First-principles data

r2SCAN+rVV10 predicts that a surface C atom (bonded to 3 H, and to O of the adsorbate; 0.1 Å below the adsorbate-free surface's top heavy atom) beside reacted H2O2 (split into OH (on Si) and CH4O (with CH3 from the slab, with no bond to the surface)) on amorphous SiO2 with a surface Si-CH3 density of 4.1 nm⁻² (surface coverage 0.69 nm⁻²) (remark: one small patch, and a learned potential made the glass; other products may be lower) has a bond length C-H of 1.09 Å and a bond length C-O (to the adsorbate) of 1.43 Å. r2SCAN+rVV10 gives a C atom (in C6H6N; bonded to H and 2 C; one of 5 alike) of the adsorbed product of the step OH* + aniline → NHPh* + H2O on hydroxylated α-Al2O3(0001) slab carrying 15.3 bridging OH groups per square nanometer of surface (surface coverage 0.73 nm⁻²) (remark: the product may have lower forms) a bond length C-H of 1.08 Å, a bond length C-C of 1.39 Å and a height above the adsorbate-free surface's top heavy atom of 4.4 Å. r2SCAN+rVV10 predicts that a C atom (in C5H5; bonded to H and 2 C, and to Si of the surface) of reacted MgCp2 (split into C5H5Mg (on Ni) and C5H5 (on Ni and Si)) on clean (010)-oriented NiSi surface (Pnma convention, b shorter than a and c) (surface coverage 0.89 nm⁻²) (remark: the thin slab distorts; the surface is metastable, as it has a lower form; other products may be lower) has a bond length C-H of 1.09 Å, a shortest bond length C-C of 1.49 Å, a longest bond length C-C of 1.50 Å, a bond length C-Si (to the surface) of 1.92 Å and a height above the adsorbate-free surface's top heavy atom of 1.9 Å. r2SCAN+rVV10 predicts that a C atom (bonded to H, 2 C and Hf; one of 5 alike) of intact adsorbed HfCp(NMe2)3 on adsorbate-free Rh(111) (surface coverage 1.01 nm⁻²) has a bond length C-H of 1.08 Å, a shortest bond length C-C of 1.40 Å, a longest bond length C-C of 1.42 Å, a bond length C-Hf of 2.62 Å and a height above the adsorbate-free surface's top heavy atom of 5.1 Å. r2SCAN+rVV10 predicts that a C atom (in C3H7Cl2Si; bonded to 3 H and C) of the adsorbed product of the step N-H* + Si(nPr)Cl3 → N-Si(nPr)Cl2* + HCl on β-Si3N4 (0001) facet functionalized with NH2 at 6.0/nm² and NH at 6.0/nm² (surface coverage 0.67 nm⁻²) (remark: the product may have lower forms) has a bond length C-H of 1.09 Å, a bond length C-C of 1.52 Å and a height above the adsorbate-free surface's top heavy atom of 2.8 Å. r2SCAN+rVV10 gives a C atom (in CHF2; bonded to H and 2 F, and to Si of the surface) of reacted CF2 (turned into CHF2 (with H from the slab, on Si)) on (110) face of silicon whose topmost atoms each carry a single hydrogen atom (surface coverage 0.80 nm⁻²) (remark: other products may be lower) a bond length C-H of 1.09 Å, a bond length C-F of 1.38 Å, a bond length C-Si (to the surface) of 1.96 Å and a height above the adsorbate-free surface's top heavy atom of 1.6 Å. r2SCAN+rVV10 gives a C atom (in C3H9Si; bonded to 3 H and Si; one of 3 alike) of the adsorbed product of the step SiMe3(NMe2) → SiMe3* + NMe2* on clean InP(110) (surface coverage 0.68 nm⁻²) (remark: the product may have lower forms) a bond length C-H of 1.09 Å, a bond length C-Si of 1.87 Å and a height above the adsorbate-free surface's top heavy atom of 2.2 Å. r2SCAN+rVV10 predicts that a C atom (bonded to 3 H and C; one of 2 alike) of gaseous diethylselenium (SeEt2) (molecule in vacuo) has a bond length C-H of 1.09 Å and a bond length C-C of 1.52 Å. r2SCAN+rVV10 gives a C atom (bonded to 3 H and C) of intact adsorbed EtCOOH on adsorbate-free Ir(111) (surface coverage 0.98 nm⁻²) a bond length C-H of 1.09 Å, a bond length C-C of 1.52 Å and a height above the adsorbate-free surface's top heavy atom of 4.6 Å. r2SCAN+rVV10 predicts that a C atom (bonded to H and 2 C, and to 2 Ru of the surface; one of 2 alike) of intact adsorbed Pt(MeCp)Me3 on adsorbate-free Ru(0001) (surface coverage 0.99 nm⁻²) (remark: partly dissociated, with a bond stretched by over 18%; at best metastable, as a reacted form is lower) has a bond length C-H of 1.18 Å, a shortest bond length C-C of 1.47 Å, a longest bond length C-C of 1.48 Å, a shortest bond length C-Ru (to the surface) of 2.18 Å, a longest bond length C-Ru (to the surface) of 2.24 Å and a height above the adsorbate-free surface's top heavy atom of 1.9 Å. r2SCAN+rVV10 predicts that a C atom (bonded to 2 H and 2 C) of intact adsorbed Si(nPr)Cl3 on bare TiN(100) (coverage 0.86 per nm²) (remark: at best metastable, as a reacted form is lower; a bond of the surface opens) has a bond length C-H of 1.10 Å, a shortest bond length C-C of 1.52 Å, a longest bond length C-C of 1.53 Å and a height above the adsorbate-free surface's top heavy atom of 2.9 Å. r2SCAN+rVV10 predicts that a C atom (in C4H10Al; bonded to 2 H, C and Al; one of 2 alike) of reacted AlEt3 (split into C4H10Al (on O) and C2H5 (on Mo)) on Mo(110) with one threefold-site O atom per two top-layer Mo atoms (2×1 periodicity) (surface coverage 0.89 nm⁻²) (remark: other products may be lower) has a bond length C-H of 1.10 Å, a bond length C-C of 1.54 Å, a bond length C-Al of 1.97 Å and a height above the adsorbate-free surface's top heavy atom of 2.2 Å. r2SCAN+rVV10 predicts that a C atom (in C9H17N2O3Zr; bonded to H, 2 C and Zr; C-C 1.39 to 1.41 Å, C-Zr 2.55 Å) of the adsorbed product of the step O-Zr(C5H5)(NMe2)2* + O3 → O-Zr(NMe2)2(C5H5O3)* (earlier: ZrCp(NMe2)3 binds at O-H and loses NMe2 as HNMe2) on ZrO2(-111) (monoclinic, hydroxylated, bridging OH at 4.5 nm⁻²) (surface coverage 0.75 nm⁻²) (remark: the product may have lower forms) has a bond length C-H of 1.09 Å and a height above the adsorbate-free surface's top heavy atom of 3.6 Å. r2SCAN+rVV10 predicts that a C atom (bonded to H and 2 C; the highest in binding energy of 3 such; one of 2 alike) of gaseous phenol (molecule in vacuo) has a bond length C-H of 1.08 Å and a bond length C-C of 1.39 Å. r2SCAN+rVV10 gives a C atom (bonded to 2 H, C and Al; C-C 1.54 Å, C-Al 1.98 Å) of intact adsorbed AlEt3 on pristine (-111) facet of m-HfO2 (surface coverage 0.76 nm⁻²) a bond length C-H of 1.10 Å and a height above the adsorbate-free surface's top heavy atom of 2.9 Å. r2SCAN+rVV10 gives a C atom (bonded to 2 H, C and B; one of 3 alike) of gaseous triethylborane (BEt3) (molecule in vacuo) a bond length C-H of 1.10 Å, a bond length C-C of 1.53 Å and a bond length C-B of 1.57 Å. r2SCAN+rVV10 predicts that a C atom (in C2H6N; bonded to 3 H and N; one of 2 alike) of the adsorbed product of the step SiMe3(NMe2) → SiMe3* + NMe2* on adsorbate-free Cu(100) (surface coverage 0.99 nm⁻²) (remark: the product may have lower forms) has a bond length C-H of 1.10 Å, a bond length C-N of 1.46 Å and a height above the adsorbate-free surface's top heavy atom of 2.6 Å. r2SCAN+rVV10 gives a C atom (in C2H5Zn; bonded to 2 H, C and Zn) of reacted ZnEt2 (split into C2H5Zn (on As) and C2H5 (on Ga)) on clean GaAs(110) (surface coverage 0.74 nm⁻²) (remark: other products may be lower) a bond length C-H of 1.10 Å, a bond length C-C of 1.53 Å, a bond length C-Zn of 1.95 Å and a height above the adsorbate-free surface's top heavy atom of 2.3 Å. r2SCAN+rVV10 predicts that a C atom (in C3H9Si; bonded to 3 H and Si; one of 2 alike) of the adsorbed product of the step SiMe3(NMe2) → SiMe3* + NMe2* on clean AlN(10-10) (surface coverage 1.08 nm⁻²) (remark: the product may have lower forms) has a bond length C-H of 1.09 Å, a bond length C-Si of 1.87 Å and a height above the adsorbate-free surface's top heavy atom of 2.9 Å. r2SCAN+rVV10 predicts that a C atom (bonded to H and 2 C; one of 5 alike) of intact adsorbed aniline on bare C54-phase TiSi2(001) (surface coverage 0.64 nm⁻²) (remark: the thin slab distorts; the surface is metastable, as it has a lower form; a bond of the surface opens) has a bond length C-H of 1.08 Å, a shortest bond length C-C of 1.39 Å, a longest bond length C-C of 1.40 Å and a height above the adsorbate-free surface's top heavy atom of 2.5 Å. r2SCAN+rVV10 gives a C atom (bonded to H and 2 C; C-C 1.38 to 1.41 Å; the higher in binding energy of 2 such) of gaseous benzotriazole (molecule in vacuo) a bond length C-H of 1.08 Å. r2SCAN+rVV10 gives a C atom (bonded to H, C and 2 Co) of gaseous dicobalt hexacarbonyl tert-butylacetylene (CCTBA) (isolated molecule) a bond length C-H of 1.08 Å, a bond length C-C of 1.34 Å and a bond length C-Co of 1.94 Å. r2SCAN+rVV10 gives a C atom (bonded to 2 H, O and C; C-O 1.46 Å, C-C 1.51 Å) of intact adsorbed Si(OEt)4 on bare a-InGaZnO4 (surface coverage 0.86 nm⁻²) (remark: one small patch, and a learned potential made the glass; at best metastable, as a reacted form is lower) a bond length C-H of 1.09 Å and a height above the adsorbate-free surface's top heavy atom of 1.2 Å. r2SCAN+rVV10 gives a C atom (bonded to 3 H and N; one of 2 alike) of intact adsorbed SiMe3(NMe2) on bare Ge(100), with buckled dimers (p(2×2)) (coverage 0.78 per nm²) a bond length C-H of 1.09 Å, a bond length C-N of 1.48 Å and a height above the adsorbate-free surface's top heavy atom of 1.4 Å.